Calculated properties

According to PBE, LuCrO3 (R-3) (on the lattice of LaCrO3) has a magnetic moment of 0.0 μB/atom.
At the PBE level, ScAl3O6 (Cm) shows a directional harmonic mean hole mass ⟨1/mh*⟩⁻¹ of 3.947 m0.
At the PBE level, WMoN₂ (P6₃/mmc) ((0001) in-plane biaxial strain of +0.75%) shows a mean atomic volume of 10 Å³/atom.
At the rVV10 level, an atomically thin sheet of GeSb₂Se₂Te₂ (+1.5% uniaxial strain along the shortest lattice vector) shows an energy relative to the unstrained structure of 1.096 meV per atom and a σ2D (uniaxial, tensile positive) of 1.086 N/m.